RhKF6 in R-3 by DFT (r2SCAN) (remark: without LO-TO splitting) => ω_max(Γ) 640 cm-1
AgRuO3 in R-3 by DFT (r2SCAN) => pressure derivative of the highest mode frequency 2.3 cm-1/GPa, −∂ln ν/∂ln V for the topmost phonon mode 0.38, γ_min for phonon modes with ω ≥ 50 cm-1 0.15, bulk modulus (K) 102 GPa
FeAlO5P in P2_1/c by r2SCAN+U => calculated VBM–CBM gap 3.29 eV
LaSb5O12 in R-3m, at T = 600 K by DFT (r2SCAN) => lattice thermal conductivity 2.8 W/(m·K), phonon thermal conductivity of the isotopically pure crystal 2.8 W/(m·K), lattice thermal conductivity of a polycrystal with 100 nm grains 2.2 W/(m·K), lattice thermal diffusivity 1.0 mm²/s, isochoric heat capacity per unit volume 2.70 MJ/(m³ K), heat-capacity-weighted anharmonic linewidth-to-frequency ratio in percent 3.3